Computed values

Formula & Space group & System & Functional & Remark & Result \\
\hline
amorphous SiO₂ with 4.1×10¹⁴ OH/cm² & - & reaction O-[C3H9Si]* + AlMe2(OiPr) → O-AlMe(OiPr)* + [C3H9Si]Me (AlMe2(OiPr) = isopropoxodimethylaluminium) at a full inhibitor layer of (dimethylamino)trimethylsilane (bound by SiMe3(NMe2) + H* → SiC3H9* + C2H7N; 2.8 per nm²), less one molecule per cell,, A = 1.45 nm² per cell & r2SCAN+rVV10 & not checked against measurements; one patch of a glass that a learned potential made; the slab has a lower form & transition-state energy (relative to the separated reactants) 0.51 eV; activation barrier (from the adsorbed state) 1.62 eV; reaction energy (from the separated reactants to the adsorbed products) -1.38 eV; reaction energy (from the separated reactants to the separated products) -1.34 eV \\
InGaZnO₄ (amorphous, quench rate = 3 K/ps) & - & O atom (bonded to 2 In and 1 Zn; 2.39 Å from the defect) at interstitial H (charge -1; as H on metal; nearest metals Zn at 1.5 Å, Ga at 2.5 Å, Ga at 2.7 Å, In at 2.9 Å and Ga at 3.0 Å) & HSE06 on r2SCAN geometries & such values missed their lab check; a learned potential made the glass; usually not the lowest form at this charge; includes a lasting rearrangement of the glass & quadrupole coupling C_Q of ¹⁷O 6.37 MHz \\
substitutional chlorine impurity (Cl_O) in amorphous In-Ga-Zn-O of composition In:Ga:Zn = 1:1:2 & - & oxygen position formerly bound to zinc at 1.93, 2.01 and 2.11 Å and indium at 2.08 Å, Fermi level at the bottom of the conduction band, relative to half a molecule each of Cl₂ and O₂ & DD-PBE0 & a learned potential made the glass; not checked against measurements; one site in one model & formation energy (charge +1) 1.72 eV \\
CH₂C on the Si-terminated (10-12) surface of NbSi₂ & - & - & RPBE//rev-vdW-DF2 & the same calculation in rev-vdW-DF2 missed its lab check & formation energy (against CH4(g) and H2(g)) 2.59 eV \\
polar orthorhombic (Pca21) HfO2 with Bi on 12.5% of the cation sites and compensating vacancies on 3.12% of the O sites & - & stress-free, one quasi-random Hf28Bi4O62 cell, lowest unconstrained path found for polarization reversal in 32 formula units & LDA & not checked against measurements & switching barrier 26.4 meV per formula unit \\
3R-MoS2 & R3m & interstitial P, with the pure elements as reservoirs & r2SCAN+rVV10 with HSE06 band edges & a lower state may be missing; not checked against measurements & formation energy with Fermi level in mid gap 2.78 eV; most stable charge with Fermi level in mid gap -1 e \\
non-crystalline In–Ga–Zn oxide with [In]:[Ga]:[Zn] = 4:1:1 & - & O atom (bonded to 3 In and 1 Zn at 2.00 to 2.29 Å), quenched, defect-free, sample ID 1 & r2SCAN & such values missed their lab check; a learned potential made the glass & quadrupole coupling C_Q of ¹⁷O -2.12 MHz; field-gradient asymmetry η 0.84 \\
gaseous Mo(OH)4 & - & - & PBE0-D3(BJ) & - & energy of the broken-symmetry singlet relative to the triplet 29.6 kJ/mol \\
CH₃CNHCH₂(a) → CH₃CNHCH(a) + H(a) on the Ir(111) facet & - & - & RPBE//rev-vdW-DF2 & not checked against measurements & reaction energy (each species adsorbed separately) -0.11 eV \\
the aqueous equilibrium [Hf(OH)2(H2O)6]²⁺ + C2H2O4 ⇌ [Hf(C2O4)(H2O)6]²⁺ + 2 H2O & - & ligand, in any protonation state: oxalate & ωB97M-V/C-PCM//B3LYP-D4 with no outer waters & not checked against measurements, and ωB97M-V/SMD's mean absolute error on binding constants is 8.1 log units & log10 of the equilibrium constant at 25 °C 7.4 \\
ZnO & - & N–Zn defect pair (N_O–Znᵢ), charge +2, spin 1/2, about C1 symmetry, nucleus: Zn with 4 O at 1.92 to 2.26 Å, 1 N at 2.11 Å and 5 Zn at 2.48 to 2.65 Å, part of the defect, 2.11 Å from the atom with the most spin & r2SCAN on HSE06 geometries & the isotropic part lacks core polarization & isotropic ⁶⁷Zn hyperfine coupling a -18.7 MHz; axial ⁶⁷Zn hyperfine coupling b (A∥ = a + 2b) -0.96 MHz \\
a-C:H with 36 at.% H (modeled as C₉₆H₅₄) & - & one Kr atom, site: one cell's bottleneck, ring: 21 C, center to nearest atom of undisturbed glass: 1.72 Å, shortest contact: Kr–H 2.11 Å & r2SCAN+rVV10 & the glass is a bond-switching model & length of the hop over the barrier 2.8 Å; largest net move of an atom of the glass in the hop over the barrier 1.3 Å; barrier of that single hop from its shallower side (at coarser settings) 0.80 eV; barrier of that single hop from its deeper side (at coarser settings) 0.98 eV \\
electron-impact dissociative attachment of LaOCl gas forming LaCl and O⁻ & - & - & PBE0-D3(BJ)//ωB97X-D3(BJ) & not checked against measurements; a ground state's spin is unsure & thermochemical threshold energy at 0 K 6.10 eV \\
bare W(110) & - & surface W atom (bonded to 10 W, and to C and Ru of the adsorbate; 0.1 Å above the adsorbate-free surface's top heavy atom; one of 2 alike) beside intact adsorbed (2,4-dimethylpentadienyl)(ethylcyclopentadienyl)ruthenium, coverage 0.88 per nm² & r2SCAN ΔSCF on r2SCAN+rVV10 geometries & its lab check passed, but had no case like this; partly dissociated, with a bond stretched by over 18% & core-level W 4f7/2 binding energy (from the Fermi level, calibrated to one measured line) 31.36 eV; core-level W 4f7/2 binding-energy shift (relative to the substrate's own line) -0.03 eV; initial-state part of the W 4f7/2 shift (relative to the substrate's own line) 0.11 eV; final-state (screening) part of the W 4f7/2 shift (relative to the substrate's own line) -0.14 eV \\
single gas-phase pair of neutral Al and Cr atoms & - & lowest state found, E(AB) − E(A) − E(B) & scalar-relativistic r2SCAN & not checked against measurements & interaction energy (1.6 Å apart) 5.314 eV; interaction energy (1.8 Å apart) 1.949 eV; interaction energy (2 Å apart) 0.236 eV; interaction energy (2.2 Å apart) -0.557 eV; interaction energy (2.4 Å apart) -0.921 eV \\
Ir interstitial in a-Si₃N₄ & - & charge state q = 0, arithmetic mean over cells & r2SCAN+rVV10 on r2SCAN geometries & not checked against measurements; a learned potential made the glass; the guest binds to a flaw of the glass in some cells & barrier to migrate 10 Å from its lowest site 4.00 eV \\
gaseous SiF(SH)⁻ & - & doublet, anion of: fluoro(sulfanyl)silicon & ωB97X-D3(BJ) & - & harmonic wavenumber (mode 1 of 6 in ascending order) 159 cm-1; harmonic wavenumber (mode 2 of 6 in ascending order) 229 cm-1; harmonic wavenumber (mode 3 of 6 in ascending order) 382 cm-1; harmonic wavenumber (mode 4 of 6 in ascending order) 603 cm-1; harmonic wavenumber (mode 5 of 6 in ascending order) 681 cm-1; harmonic wavenumber (mode 6 of 6 in ascending order) 2688 cm-1 \\
D023 InPd₃ & - & r2SCAN-relaxed structure & PBEsol + Boltzmann transport with a constant mean free path & not checked against measurements & transverse orbital magnetoresistance Δρ/ρ (averaged over three axes, with field times mean free path at 100 T nm) 3.1 %; transverse orbital magnetoresistance Δρ/ρ (averaged over three axes, with field times mean free path at 1000 T nm) 81 %; longitudinal orbital magnetoresistance Δρ/ρ (averaged over three axes, with field times mean free path at 100 T nm) 1.8 %; longitudinal orbital magnetoresistance Δρ/ρ (averaged over three axes, with field times mean free path at 1000 T nm) 46 % \\
sinoite (Si₂N₂O) & - & vacancy–H defect pair (Va_N–Hᵢ), charge +1, spin 1/2, about C1 symmetry, nucleus: Si with 1 O at 1.66 Å and 3 N at 1.71 to 1.72 Å, 3.1 Å from the atom with the most spin & PBEsol on HSE06 geometries & this charge is never the stable one & net spin on the atom (in its Voronoi cell) 0.005 electrons \\
clean α-Al₂O₃(0001) surface & - & C atom (in C5H7O2; bonded to 3 H and C; one of 2 alike) of reacted acetylacetone (enol) (split into C5H7O2 (on Al) and H (on O)), at a coverage of 0.73/nm² & r2SCAN ΔSCF on r2SCAN+rVV10 geometries & other products may be lower & core-level C 1s binding energy (from the vacuum level of the adsorbate-free surface, calibrated to one measured line) 290.36 eV \\
*Ni(PF₃)₄ → *Ni(PF₃)₃ + *PF₃ on NiSi(111) (Ni/Si-terminated, Si precoverage 13.0 nm⁻²) & - & in-plane cell area 1.54 nm² & r2SCAN+rVV10//rev-vdW-DF2 & this method puts whole depositions too far uphill; the search may have missed a lower arrangement of the layer & reaction energy (each species adsorbed separately) -0.46 eV \\
amorphous Si3N4 with 4.3 NH2 and 4.3 NH per nm² & - & reaction GeH4 → GeH3* + H* (with the H going to the surface's N, opening one of the surface's Si-N bonds), 1.16 nm² cell, gas at 10 Pa & transition-state theory on rev-vdW-DF2//r2SCAN+rVV10 & this method missed its lab check on sticking probabilities; its edge-sharing tetrahedra may be unusually reactive; one patch of a glass that a learned potential made; the product can fall back, so it assumes a further step that takes 1 s; the slab has a lower form & log10 of the net rate per site in s⁻¹, ignoring competing reactions (150 °C) -12.7; log10 of the net rate per site in s⁻¹, ignoring competing reactions (250 °C) -12.4; log10 of the net rate per site in s⁻¹, ignoring competing reactions (350 °C) -12.1; log10 of the net rate per site in s⁻¹, ignoring competing reactions (450 °C) -11.9 \\
α-AlF3 & R-3c & Ge on Al's site & DD-RSH-CAM & the host's gap may be too wide; this method missed its lab check & transition level above valence band (+1/-1) 10.47 eV; transition level below conduction band (+1/-1) 5.05 eV \\
antipolar o-phase of HfO₂ with space group P 2_1/b 2_1/c 2_1/a (Pbca) & - & film constrained in plane to the (001) net of the polar phase, biaxially strained by +3%, in its own energetically favored orientation & LDA & not checked against measurements & shortest edge of the pseudocubic cell 4.827 Å; middle edge of the pseudocubic cell 5.127 Å; longest edge of the pseudocubic cell 5.338 Å \\